compound; case; method; remark; result
hydroxylated monoclinic HfO2 (-111) facet with 2.3 terminal OH and 2.3 μ-OH groups per nm²; "F atom (in ClF, which has no bond to the surface; bonded to Cl; accepting an H bond from O) of reacted ClF3 (split into ClF2 (on Hf) and F (on Hf)), coverage 0.76 per nm²"; r2SCAN ΔSCF on r2SCAN+rVV10 geometries; "not checked against measurements; other products may be lower"; initial-state contribution to the F 1s core-level shift relative to F bonded to Cl in gaseous ClF3, a mean over 3 such atoms -1.21 eV
unpassivated germanium (100) in the p(2×2) tilted-dimer structure; "F atom (in F4W; bonded to W; F-W 1.84 Å; one of 2 alike) of the adsorbed product of the step WF5* → WF4* + F* (earlier: WF6 dissociates at its bond to F), coverage 0.78 per nm²"; r2SCAN ΔSCF on r2SCAN+rVV10 geometries; "not checked against measurements; the product may have lower forms"; initial-state contribution to the F 1s core-level shift relative to F bonded to W in gas-phase WF6 -1.46 eV